Calculated properties

Compound & Theory & Remark & E$_{form}$ (ref. CH$_{4}$(g), H$_{2}$O(g), H$_{2}$(g)) [eV] \\
\hline
CH$_{3}$C(O)$_{2}$CHCO/Ir(100) adsorption system & optB88-vdW//rev-vdW-DF2 & the same calculation in rev-vdW-DF2 missed its lab check & 3.77 \\